Computed values

the aqueous cleavage of the Ge-H bond of GeH(GeH3)2-H (a cluster model of germanium) by HF2⁻, 2 further explicit waters, etchant at 1 mol/L, direct path with no adduct by LC-ωPBE-D3(BJ)/SMD//B3LYP-D4 (remark: this method missed its lab check; the change with temperature is unreliable; ωB97M-V's barriers for Ge and SiGe are far above those from measured etch rates) -> log10 of the Eyring rate per bond in s⁻¹ (80 °C, 1 mol/L of etchant) -8.8
aqueous cleavage of the Si-Sb bond of SiH2(OH)-SbH2 (a cluster model of antimony-doped silicon) by water, 3 further explicit waters, in pure water, direct path with no adduct by ωB97M-V/C-PCM//B3LYP-D4 (remark: this method missed its lab check; the change with temperature is unreliable) -> log10 of the Eyring rate per bond in s⁻¹ (80 °C, in pure water) 3.0, log10 of the Eyring rate per bond in s⁻¹ (160 °C, in pure water) 3.5
cleavage of the Si–F bond in Si(SiH₃)₃–F (a cluster model of halogen-etched silicon) by H₃PO₄ in aqueous solution, 3 further explicit waters, etchant at 1 mol/L, associative path by PBE0-D3(BJ)/SMD//B3LYP-D4 (remark: this method missed its lab check; the change with temperature is unreliable) -> log10 of the Eyring rate per bond in s⁻¹ (80 °C, 1 mol/L of etchant) 1.5, log10 of the Eyring rate per bond in s⁻¹ (160 °C, 1 mol/L of etchant) 1.6
Si–O bond cleavage in SiF₃-OGe(OH)₃ (a cluster model of SiGe oxide) by aqueous HF₂⁻, 3 further explicit waters, etchant at 1 mol/L, associative path by PBE0-D3(BJ)/SMD//B3LYP-D4 (remark: this method missed its lab check; the change with temperature is unreliable) -> log10 of the Eyring rate per bond in s⁻¹ (80 °C, 1 mol/L of etchant) 7.9
the aqueous cleavage of the Si-O bond of SiF-O at a corner of the cage Si4O6, whose other corners bear H (a cluster model of SiO2) by HF with H3O⁺, 3 further explicit waters, etchant at 1 mol/L, its parts already together, associative path by PBE0-D3(BJ)/SMD//B3LYP-D4 (remark: this method missed its lab check; the change with temperature is unreliable) -> log10 of the Eyring rate per bond in s⁻¹ (80 °C, 1 mol/L of preassociated etchant) 4.0
aqueous-phase Ge–Cl scission of Ge(OH)₃-Cl by the OH⁻ ion, 3 further explicit waters, etchant at 1 mol/L, associative path by PBE0-D3(BJ)/SMD//B3LYP-D4 (remark: this method missed its lab check; the change with temperature is unreliable) -> log10 of the Eyring rate per bond in s⁻¹ (80 °C, 1 mol/L of etchant) 6.8
reaction of HF₂⁻(aq) with the low-k SiOCH model cluster Si(OH)F₂-CH₃ that cleaves the Si–C bond, 3 further explicit waters, etchant at 1 mol/L, associative path by ωB97M-V/C-PCM//B3LYP-D4 (remark: this method missed its lab check; the change with temperature is unreliable; B3LYP-D4 and ωB97M-V disagree, so the saddle may be misplaced) -> log10 of the Eyring rate per bond in s⁻¹ (80 °C, 1 mol/L of etchant) -7.3
the aqueous cleavage of the In-P bond of In(OH)2(H2O)-PH2 (a cluster model of InP) by acid hydrolysis with H3O⁺, 3 further explicit waters, etchant at 1 mol/L, hydrolysis by PBE0-D3(BJ)/SMD//B3LYP-D4 (remark: this method missed its lab check; the change with temperature is unreliable; the metal has fewer neighbors than in many solids, so may react far more easily than its film; the metal may hold too few waters; ωB97M-V's barriers on metals are below measured ones) -> log10 of the Eyring rate per bond in s⁻¹ (80 °C, 1 mol/L of etchant) 0.9, log10 of the Eyring rate per bond in s⁻¹ (160 °C, 1 mol/L of etchant) 3.1
Ge-O bond breaking by HF(aq) in a cluster model of germanium (GeH₂(GeH₃)-OH), 3 further explicit waters, etchant at 1 mol/L, associative path by ωB97M-V/C-PCM//B3LYP-D4 (remark: this method missed its lab check; the change with temperature is unreliable) -> log10 of the Eyring rate per bond in s⁻¹ (80 °C, 1 mol/L of etchant) 0.5
aqueous cleavage of the Si-N bond of Si(NH2)2F-NHSiH3 (a cluster model of silicon nitride) by water (helped by acetic acid), 3 further explicit waters, etchant at 1 mol/L, associative path by PBE0-D3(BJ)/SMD//B3LYP-D4 (remark: this method missed its lab check; the change with temperature is unreliable; probably overstates the barrier, as another protonated group would leave first; ωB97M-V's Si-N barriers are far below those from measured etch rates) -> log10 of the Eyring rate per bond in s⁻¹ (80 °C, 1 mol/L of etchant) 7.0
the aqueous cleavage of the Si-N bond of SiF-NH at a corner of the cage Si4(NH)6, whose other corners bear H (a cluster model of silicon nitride) by HF2⁻, 3 further explicit waters, etchant at 1 mol/L, associative path by ωB97M-V/C-PCM//B3LYP-D4 (remark: this method missed its lab check; the change with temperature is unreliable; ωB97M-V's Si-N barriers are far below those from measured etch rates) -> log10 of the Eyring rate per bond in s⁻¹ (80 °C, 1 mol/L of etchant) 4.0
aqueous Si-H bond oxidation with AcOOH as the oxidant in the Si(GeH₃)₂F-H cluster used to model SiGe, 3 further explicit waters, etchant at 1 mol/L, multistep oxidation by LC-ωPBE-D3(BJ)/SMD//B3LYP-D4 (remark: this method missed its lab check; the change with temperature is unreliable) -> log10 of the Eyring rate per bond in s⁻¹ (80 °C, 1 mol/L of etchant) -4.4